BaIrGa2 [P63/mmc]; r²SCAN; density of electronic states g(E) within roughly 0.4 eV on either side of the Fermi level 0.639 states/eV per atom
PaRu2In [I4/mmm], Sn substituting for In, under -0.8% of biaxial strain in the (001) plane, 12.5% Sn; PBEsol (remark: doubtful: the average over energy may be far from the value at the Fermi level itself, and can even change the other way); density of electronic states g(E) within roughly 0.4 eV on either side of the Fermi level 1.083 states/eV per atom
2H-TaS2 [P63/mmc], antimony on the sulfur site (Sb_S), 1 in 16; optB86b-vdW (remark: doubtful: the cells may differ in a second way, such as a distortion that only some of them made, so their differences needn't come from the stated change); density of electronic states g(E) within roughly 0.4 eV on either side of the Fermi level 0.628 states/eV per atom
NiIrY2 [P21/m], (100) surface, 10.4 Å film; optPBE-vdW (remark: doubtful: it includes the strain energy of another functional's geometry); surface energy 1.07 J/m^2
Ag2TeI6, antimony on the tellurium site (Sb_Te) in a sheet, 1 in 4; HSE06; work function φ 6.25 eV
SrO2 [Immm], (100) surface, 18.9 Å film; r2SCAN+D3(BJ)-ATM; surface energy 1.00 J/m^2
MoWSSe3 [P21/m]; DD-RSH-CAM; calculated widest band gap in the vicinity of the Fermi level 1.483 eV; calculated gap between the highest occupied and lowest unoccupied levels 1.483 eV
AsP3 [Cm], 2D sheet, 3 layers; LDA (remark: doubtful); CBM depth below vacuum 5.19 eV
Cd6S2SeTe3 [P3m1]; r²SCAN; cell parameter a 4.424 angstrom; c-axis length 21.75 angstrom
YBaF5 [C2/c]; PBE0; calculated widest band gap in the vicinity of the Fermi level 10.34 eV; calculated gap between the highest occupied and lowest unoccupied levels 10.34 eV
AlTaZrC [Imm2]; HSE06 (remark: doubtful: it includes the strain energy of another functional's geometry); ΔE_mix vs. P63/mmc Ta2AlC and P63/mmc Zr2AlC -10.94 meV per atom
VZr2Hf3N6 [P4mm]; r2SCAN+rVV10 (remark: not the ground state); density of electronic states g(E) within roughly 0.4 eV on either side of the Fermi level 0.287 states/eV per atom; spin polarization near EF 10.83 %; maximum local spin moment 1.965 Bohr magnetons
CuRbF3 [I4/mcm]; HSE06; second-order elastic constant C44 24.05 GPa; highest phonon frequency at q = 0 for the cell used in the calculation 519.3 1/cm; Poisson's ratio (Voigt–Reuss–Hill average) 0.233; longitudinal sound velocity vl (polycrystalline) 3.817 km/s; shear sound speed (polycrystalline) 2.252 km/s; ΘD (elastic) 300.2 K
GaAu5Sc6 [Cmmm], (010) surface, 21.4 Å film; r²SCAN; work function φ 3.78 eV
IrP2 [P21/c], Sb substituting for P (site 2 of 2), 3.12% Sb; r²SCAN; cell parameter a 5.802 angstrom; unit cell dimension b 5.833 angstrom; c-axis length 5.895 angstrom; average nearest-neighbor distance at the 4-coordinate dopant site 2.514 angstrom; volume change per atom 1.378 %
Bi5SbSe3Te6 [Cm], sheet, 1 layer; PET-OMAD-S+D3(BJ) (machine-learned potential); formation energy -0.13 eV/atom
Cs3H2F [Immm], barium on the cesium site (Ba_Cs) (site 2 of 2), 1 in 27; PBEsol (remark: doubtful); substitutional energy 0.04 eV
Zn8S3Se4Te [P3m1], gallium on the zinc site (Ga_Zn) (site 2 of 8), 1 in 24; HSE06 (remark: doubtful: it includes the strain energy of another functional's geometry); substitutional energy 1.87 eV
Co3Rh2 [I4/mmm], (101) surface, 10.3 Å film; r²SCAN (remark: doubtful: it includes the strain energy of another functional's geometry); surface energy 2.36 J/m^2
Pd2CaGeP [Fmm2]; r²SCAN; volume 17.7 Å³ per atom
Mo6Nb2CN7 [P3m1], phosphorus on the nitrogen site (P_N) (site 6 of 7), 14.3% P; PBEsol; density of electronic states g(E) within roughly 0.4 eV on either side of the Fermi level 0.366 states/eV per atom
Na2CS3 [C2/c], magnesium on the sodium site (Mg_Na), 1 in 12; PBEsol; substitutional energy 0.18 eV
Al2Co5Ir [Amm2], neutral iridium vacancy (V_Ir), 32-atom cell; r²SCAN; mean radial shift ⟨Δr⟩ of the defect's first neighbours (negative if inward) -0.081 angstrom; maximum atomic displacement in the host lattice 0.200 angstrom
GaS [Pnnm], (100) surface, 10.4 Å film; LDA; IP 5.82 eV; vs observed: GaS (P63/mmc): ionisation energy 6.5 eV
Ta2CSeTe [P3m1], silicon on the carbon site (Si_C), 1 in 7; r2SCAN+D3(BJ); substitutional energy 1.93 eV
InPtRh2 [I4/mmm], silver on the indium site (Ag_In), 1 in 8; r2SCAN+rVV10+SOC (remark: doubtful: it includes the strain energy of another functional's geometry); substitutional energy 1.74 eV
AuLuSi [P-6m2], (11-20) surface, 8.5 Å film; HSE06; calculated energy band gap 0.00 eV
Sr2Zn3As2O2 [I4/mmm], (100) surface, 6.1 Å film; HSE06; surface energy 0.94 J/m^2
Mo2WS3Se3 [P3m1], bismuth on the selenium site (Bi_Se) (site 2 of 3), 1 in 12; r2SCAN+D3(BJ) (remark: doubtful: the moment doesn't fit the electron count, so bands are partly filled on this k-mesh); total spin moment ms of the cell 0.752 Bohr magnetons; maximum local spin moment 0.108 Bohr magnetons
Pd2CrO6, neutral antisite chromium on the palladium sublattice (Cr_Pd) in a sheet, 27-atom cell, from the pure elements; TPSS (remark: doubtful: it includes the strain energy of another functional's geometry); defect formation enthalpy ΔHf -4.03 eV
MgVRu2 [P4/mmm]; PET-MAD-S 1.6 (machine-learned potential); arithmetic mean of the Voigt and Reuss shear moduli 73.66 GPa; Young's modulus (Voigt–Reuss–Hill average) 193.1 GPa; second-order elastic constant C11 383.7 GPa; second-order elastic constant C12 117.4 GPa; second-order elastic constant C13 78.20 GPa; second-order elastic constant C33 255.2 GPa
InB3N4 [P3m1], (11-20) surface, 6.9 Å film; WC; IP 4.88 eV